1. Cl5FSrZn2 in Cm, #8: r2SCAN+D4 (remark: doubtful: the cell and its end members may not have kept one structure) excess enthalpy over a mechanical mixture of C2/m SrZn2F6 and C2/m SrZn2Cl6 35.98 meV/atom